DFT results

rhombohedral CaCdZn5Se7 (R3m)
functional: HSE06
electron effective mass m*: 0.15 m_0

MgZn5Te6 (Pmm2)
functional: r²SCAN
remark: without LO-TO splitting
top zone-centre optical mode: 270 cm⁻¹

cubic Sn7Pb (P-43m)
functional: PBEsol
polycrystalline longitudinal sound velocity: 3.312 km s⁻¹
polycrystalline transverse sound velocity: 1.818 km s⁻¹
Debye characteristic temperature from elastic data: 183.1 K

tetragonal NbSi4C5 (I-4)
functional: HSE06
E_f: 0.01 eV per atom